Simulation summary

Compound, Space group, Functional, Result
LAU-type SiGeO4 with 0 CF2 bridges, -, PBE-D4, refractive index 1.484; static permittivity 4.02; density 2.44 g/cm³
α-GaO(OH), "Pnma, No. 62", r2SCAN, binding energy of a hydrogen-like donor 54.26 meV; orbital radius of a hydrogen-like donor 13.2 Å; static permittivity that screens a point charge 10.0
Yb₄AuGa₃, "Im3̄m, No. 229", r²SCAN+rVV10, computed band gap 0.00 eV
PbThBr₆, "P6̄, No. 174", r²SCAN+rVV10, energy of formation -1.62 eV/atom
KTl₃UO₅, "P2/m, No. 10", PBEsol, net moment 0.00 μB/atom
CaThAsI3, P21/m, r²SCAN+rVV10, density 5.55 g/cm³; energy above competing phases 111 meV/atom; cohesive energy 4.23 eV/atom
Fe4RuSi5, P4/mmm, r2SCAN, volume 10.6 Å³/atom
ThPt2, I4/mmm, r2SCAN, net moment 0.00 μB/atom